## hexagonal Pd2Ge
r2SCAN results
wavenumber of the lowest-lying optical phonon at the Brillouin zone centre (negative if imaginary): 55.35 cm-1

## beta-MoB [Cmcm, orthorhombic], biaxially strained by +3.6% in the (100) plane, cell otherwise fixed
PBEsol results
wavenumber of the lowest-lying optical phonon at the Brillouin zone centre (negative if imaginary): 179.3 cm-1

## monoclinic Pd3CuAg2O6 [P2/m, monoclinic]
r2SCAN results
wavenumber of the lowest-lying optical phonon at the Brillouin zone centre (negative if imaginary): 86.13 cm-1

## hexagonal ZrNi6Si4 [P-6m2, hexagonal]
PBEsol results
wavenumber of the lowest-lying optical phonon at the Brillouin zone centre (negative if imaginary): 108.8 cm-1

## tetragonal Nb2Hf2GeSi [P4mm, tetragonal], cell parameters taken from Nb2Ti2GeSi
PBEsol results
wavenumber of the lowest-lying optical phonon at the Brillouin zone centre (negative if imaginary): 117.3 cm-1

## rhombohedral Y2Se3 [R-3c, rhombohedral]
r2SCAN results
wavenumber of the lowest-lying optical phonon at the Brillouin zone centre (negative if imaginary): 64.81 cm-1
lattice thermal conductivity at room temperature, averaged over x, y and z: 3.805 W m-1 K-1
in-plane (⊥ c) lattice thermal conductivity at room temperature: 3.275 W m-1 K-1
lattice thermal conductivity κL along c at room temperature: 4.864 W m-1 K-1
average lattice thermal conductivity of the isotopically pure crystal at room temperature: 3.851 W m-1 K-1

## tetragonal Rb2GeF4Br2 [I4/mmm, tetragonal]
PET-MAD-S 1.6+D3(BJ) (machine-learned potential) results
wavenumber of the lowest-lying optical phonon at the Brillouin zone centre (negative if imaginary): 16.31 cm-1

## monoclinic W5Nb4 [C2/m, monoclinic]
r2SCAN results
wavenumber of the lowest-lying optical phonon at the Brillouin zone centre (negative if imaginary): 82.45 cm-1

## NaLiCuPS4 [I-4]
r2SCAN results
wavenumber of the lowest-lying optical phonon at the Brillouin zone centre (negative if imaginary): 73.69 cm-1
average electronic part of the relative permittivity: 5.062
mean long-wavelength refractive index: 2.250
double refraction (ne − no): 0.012

## tetragonal GeSi3 [I-42d, tetragonal], [100] axis strained uniaxially by -3%
r2SCAN results
wavenumber of the lowest-lying optical phonon at the Brillouin zone centre (negative if imaginary): 121.3 cm-1

## TiGaSi [Cmcm], +2.4% biaxial strain in the (001) plane, other dimensions held
PBEsol results
wavenumber of the lowest-lying optical phonon at the Brillouin zone centre (negative if imaginary): 96.85 cm-1

## tetragonal Ti2Cd [I4/mmm, tetragonal]
AM05 results
wavenumber of the lowest-lying optical phonon at the Brillouin zone centre (negative if imaginary): 115.5 cm-1

## rhombohedral Sb2S2Te [R-3m, rhombohedral]
optB86b-vdW results
wavenumber of the lowest-lying optical phonon at the Brillouin zone centre (negative if imaginary): 52.25 cm-1

## tetragonal Ag5Cu [P4/mmm, tetragonal]
EAM (force field) results
wavenumber of the lowest-lying optical phonon at the Brillouin zone centre (negative if imaginary): 58.33 cm-1

## triclinic AlBr2I [P-1, triclinic]
rVV10 results
wavenumber of the lowest-lying optical phonon at the Brillouin zone centre (negative if imaginary): 22.01 cm-1

## rhombohedral CdS [R3m, rhombohedral]
Stillinger-Weber (force field) results
wavenumber of the lowest-lying optical phonon at the Brillouin zone centre (negative if imaginary): 53.90 cm-1

## monoclinic HfTi4S10 [C2/m, monoclinic], (001) in-plane biaxial strain of -0.8%
r2SCAN+rVV10 results
wavenumber of the lowest-lying optical phonon at the Brillouin zone centre (negative if imaginary): -42.74 cm-1

## Ni3N [P-6m2]
PET-OMat-S (machine-learned potential) results
wavenumber of the lowest-lying optical phonon at the Brillouin zone centre (negative if imaginary): 115.8 cm-1

## Y3Zn2Si [P4/mmm], on the lattice of Y3Zn2Ga
HSE06 results
wavenumber of the lowest-lying optical phonon at the Brillouin zone centre (negative if imaginary): 63.42 cm-1

## cubic MnNi7 [Fm-3m, cubic]
r2SCAN results
wavenumber of the lowest-lying optical phonon at the Brillouin zone centre (negative if imaginary): 142.2 cm-1

## gamma-GaSe [R3m, rhombohedral], [1-100] axis strained uniaxially by -2%
SevenNet-l3i5+D3(BJ) (machine-learned potential) results
wavenumber of the lowest-lying optical phonon at the Brillouin zone centre (negative if imaginary): 45.90 cm-1

## triclinic GaPSSe3 [P1, triclinic]
HSE06 results
wavenumber of the lowest-lying optical phonon at the Brillouin zone centre (negative if imaginary): 57.13 cm-1

## tetragonal Ta5Rh [P4/mmm, tetragonal], biaxially strained by +2% in the (001) plane, cell otherwise fixed
HSE06 results
wavenumber of the lowest-lying optical phonon at the Brillouin zone centre (negative if imaginary): 68.23 cm-1

## rhombohedral Cd3Hg2S5 [R3m, rhombohedral]
SevenNet-l3i5+D3(BJ) (machine-learned potential) results
wavenumber of the lowest-lying optical phonon at the Brillouin zone centre (negative if imaginary): 18.89 cm-1